Simulation summary

[transition-state theory on r2SCAN+rVV10] bare Cu(111), reaction SiMe2Cl2 → C2H5Cl2Si* + H* (by C-H scission; SiMe2Cl2 = dichlorodimethylsilane), 0.88 nm² cell, gas at 10 Pa (remark: this method missed its lab check on sticking probabilities; with estimated vibrations): log10 of the prefactor of the reaction from the adsorbed state in s⁻¹ at 250 °C = 12.4, log10 of the first-order rate constant for reaction of the adsorbed species, in s⁻¹, at 250 °C = 0.1
[transition-state theory on r2SCAN+rVV10] clean Ru(0001), reaction [C6H12BO2]* + Ru(tmm)(CO)3 → [C6H12BO2]Ru(tmm)(CO)2* + CO (Ru(tmm)(CO)3 = tricarbonyl(trimethylenemethane)ruthenium) at a full inhibitor layer of pinacolborane (bound by HBpin → BC6H12O2* + ½ H2; 2.5 per nm²), 1.57 nm² supercell, gas pressure 10 Pa (remark: not checked against measurements; a structure isn't fully relaxed; from a constrained structure, not a true saddle; with estimated vibrations): log10 of the prefactor of the reaction from the adsorbed state in s⁻¹ at 250 °C = 12.5, log10 of the first-order rate constant for reaction of the adsorbed species, in s⁻¹, at 250 °C = -18.4